Calculated properties

According to DFT-HSE06, a (100)-oriented surface of orthorhombic zirconium tin sulfide ZrSnS3 in Pnma, No. 62 (Sn termination above S (out of ZrS), S, Zr (out of ZrS) and S, from the bulk band edges) has an ionization potential (IP) of 5.17 eV. According to DFT-r2SCAN, a self-trapped hole (STH) in monoclinic Ba1 C2 Ca1 O6 in P2_1/m, No. 11 has an energy gain upon self-trapping of 0.83 eV, a level energy relative to the VBM (E − E_VBM) of 2.05 eV, an energy cost of the lattice distortion of 1.22 eV and a hopping activation energy Ea of 0.22 eV. According to DFT-HSE06, an O-site vacancy in rhombohedral Ba3 O12 Sr1 W2 Zn2 in R3m, No. 160 (at (0.17, 0.83, 0.08) on the 9b Wyckoff position) (remark: further charges may be stable) has an E(2+/0) - E_VBM of 3.62 eV and an E_CBM - E(2+/0) of 0.87 eV. According to DFT-r2SCAN, a (10-2)-oriented surface of parawollastonite (CaSiO3) (O (out of Ca2O) termination above 2 Ca (out of Ca2O) and O) has a surface formation energy of 0.91 J m⁻².